Simulation summary

| crystal | symmetry | functional | result |
|---|---|---|---|
| NbTaHfN3 | #156 | GGA-PBEsol | formation energy per atom -1.4 eV per atom |
| InGeSb | R3m | SOGGA | average DOS within approximately ±0.2 eV of the Fermi level 0.418 states/eV per atom |